DFT results

At the MVS level, Co2In2Pd3 (space group C2/m) shows a magnetic moment of 0.55 μB/atom.

According to rMS-RPBEl, AgNi3Al4 (space group P4/mmm) has a V/N of 12.9 A^3/atom.

At the DFT-HSE06 level, InLa6Se8 (space group Fm-3m) shows a Hill-averaged Poisson ratio of 0.306, a speed of sound (longitudinal, polycrystalline) of 4.079 km/s, a transverse sound velocity v_t of the polycrystalline aggregate of 2.157 km/s and a θ_D from elastic constants of 231.4 K.

According to DFT-PBEsol, Co5CuNi2 (space group Cmmm) has a density of 9.411 g/cm^3, an average nearest-neighbor distance ⟨d_NN⟩ of 2.427 Å, a cell length a of 4.885 Å, a b-axis lattice constant of 7.028 Å, a lattice parameter c of 4.889 Å and a mean Ni-site bond distance (CN = 12) of 2.457 Å.